Computed values

cesium lithium chromate (CsLiCrO4) [F-43m] was studied in hybrid DFT (HSE06), where its calculated E_gap equals 4.4 eV.